Simulation summary

With PBEsol, we obtain for the (110) surface of PbSn4Se5 [I4/mmm] (9.0 Å film) an average nearest-neighbour interatomic distance of 2.909 Å, a film thickness measured between the outermost atomic centers of 5.994 Å and a minimum interatomic distance of 2.869 Å.
Calculations on the (110) surface of B2 HfRu [Pm-3m] (6.8 Å film) with PBEsol yield an average nearest-neighbour interatomic distance of 2.719 Å, a film thickness measured between the outermost atomic centers of 4.522 Å and a minimum interatomic distance of 2.668 Å.
Calculations on the trigonal Ag2In3 (0001) surface [P-3m1] (thickness t = 11.7 Å) with PBEsol yield an average nearest-neighbour interatomic distance of 2.861 Å, a film thickness measured between the outermost atomic centers of 9.991 Å and a minimum interatomic distance of 2.843 Å.
With PBEsol, we obtain for the orthorhombic SiO2 (100) surface [Pna21] (thickness t = 10.2 Å) an average nearest-neighbour interatomic distance of 1.582 Å, a film thickness measured between the outermost atomic centers of 9.008 Å and a minimum interatomic distance of 1.528 Å.